crystal & symmetry & case & theory & remark & result \\
\hline
Sr$_{2}$MnTiO$_{6}$ & P4/mbm & - & HSE06 & - & calculated minimum vertical gap between the valence and conduction bands 1.82 eV \\
Rb$_{2}$TlPt$_{3}$Ir$_{3}$B$_{7}$N$_{7}$Te$_{12}$ & P3 & - & a fit to the RPA's screening (on r2SCAN's bands) & - & inverse screening radius 1.17 Å⁻¹ \\
PtSnTe & Pca2$_{1}$ & - & r2SCAN+rVV10 & - & formation energy per atom -0.6 eV/atom \\
TiAg$_{2}$Al$_{5}$ & P4/mmm & - & r2SCAN & - & shear modulus 72 GPa; modulus of elasticity in tension 178 GPa \\
YAgGe$_{2}$Se$_{4}$ & Fmm2 & - & r2SCAN & - & net spin moment 0.0 Bohr magnetons per atom \\
RhPSe & P213 & - & r2SCAN+rVV10 & - & mean atomic volume 16 Å3/atom \\
Y2CoOs3Si4 & P-4m2 & - & r2SCAN & - & compression modulus 171 GPa \\
Hf2TaN2 & P4/nmm & dilute O solute & r2SCAN & - & solution energy of O on the N site -4.49 eV; N-site substitutional solution enthalpy of O at solute saturation 1.02 eV; change in supercell volume on replacing one nitrogen atom with oxygen 0.8 Å³ \\
La2Ti3O9 & I23 & - & HSE06 & - & calculated bandgap 3.5 eV \\
Cu2SeS & I-42d & (101) surface & r2SCAN & - & surface energy σ 0.5 J/m^2 \\
Mo$_{2}$GaAlGe$_{2}$ & C2 & - & r2SCAN & - & compression modulus 174 GPa \\
Ca$_{2}$MnAl$_{2}$GeSi$_{2}$ & P3m1 & - & r2SCAN & - & mean atomic volume 22 Å3/atom \\
Sc$_{4}$Ag$_{3}$Zn$_{3}$ & P4/mmm & - & r2SCAN & - & mean atomic volume 18 Å3/atom \\
Ni$_{3}$S$_{2}$ & R32 & - & r2SCAN & - & shear modulus 62 GPa; modulus of elasticity in tension 162 GPa \\
CrTaMo$_{2}$O$_{10}$ & P4/n & - & r2SCAN+U & - & net spin moment 0.0 Bohr magnetons per atom \\
Fe2Pd5Pt2 & C2/m & (201) surface & r2SCAN & - & surface energy σ 1.6 J/m^2 \\
Ca$_{2}$ZrO$_{4}$ & Pbam & - & r2SCAN & - & lowest antisite pair formation energy 1.19 eV \\
IrS & P4$_{2}$/mmc & (210)-oriented surface & r2SCAN+rVV10 & perhaps lowered by a distortion & surface energy σ 0.8 J/m^2 \\
SrLaCoRuSi2 & P-4m2 & - & r2SCAN & the magnetic order is undecided & highest magnetic moment on any atom 0.07 μB; saturation magnetisation μ_0M_s 0.02 T; spin polarization ratio at the Fermi energy (absolute value) 15 %; min(E$_{non}$-FM) − E$_{FM}$ 2.5 meV per magnetic atom \\
Y$_{2}$Ni$_{2}$O$_{7}$ & Fd$\bar{3}$m & - & B3LYP & - & calculated bandgap 2.1 eV \\
MoB$_{2}$ & P6$_{3}$/mmc & (10$\bar{1}$0)-oriented surface & r2SCAN & - & surface energy σ 2.9 J/m^2 \\
CuGeSiP$_{3}$ & Cc & - & r2SCAN & - & net spin moment 0.0 Bohr magnetons per atom \\
Sc$_{12}$Co$_{6}$In & Im$\bar{3}$ & - & r2SCAN & - & highest magnetic moment on any atom 0.80 μB; saturation magnetisation μ_0M_s 0.03 T; spin polarization ratio at the Fermi energy (absolute value) 34 %; min(E$_{non}$-FM) − E$_{FM}$ 12 meV per magnetic atom \\
Rh$_{3}$Sn$_{2}$Bi & P6/mmm & - & r2SCAN & - & formation energy per atom -0.3 eV/atom \\
Pt$_{6}$InGa$_{5}$ & P6/mmm & - & r2SCAN & - & compression modulus 158 GPa \\
SnSeS & Pnma & interstitial Ag & r2SCAN+rVV10 & - & effective volume of one added silver atom 20.4 Å³; change in the cell's net magnetic moment due to a single silver interstitial 0.00 μB \\
Ta$_{11}$Ru$_{6}$Hg$_{2}$ & I4/mmm & (001)-oriented surface & r2SCAN & - & r2SCAN energy change on adsorption of O$_{2}$ without dissociation -0.53 eV \\
Pt$_{2}$ZrAl & P6$_{3}$/mmc & (10$\bar{1}$2)-oriented surface & r2SCAN & - & work function Φ 4.2 eV \\
Al2TeSe2 & Cc & Mg on Al's site & r2SCAN+rVV10, against HSE06's band edges & - & Mg acceptor binding energy measured from the VBM 0.55 eV; deepest defect energy level (above the VBM or below the CBM, whichever is closer) 0.55 eV \\
RaBa23Bi15O61(NO3) & R3m & - & r2SCAN & - & D$_{calc}$ 6.58 g/cm³; ΔE vs. competing phases 114 meV atom⁻¹; cohesive energy 4.47 eV/atom \\
Zr4Pt4In3Te & P-43m & - & r2SCAN & - & mean atomic volume 22 Å3/atom \\
LiSr2CuAs2 & P-6m2 & - & DD-RSH-CAM with spin-orbit coupling & - & calculated difference between the lowest direct and fundamental band gaps (E$_{dir}$ − E$_{g}$) in DD-RSH-CAM 0.07 eV \\